We ran r2SCAN meta-GGA on monoclinic Li$_2$In$_2$W$_3$TeO$_{16}$ (P2, no. 3) and found that its modulus of rigidity is 54 GPa and its Young's modulus (Y) is 141 GPa.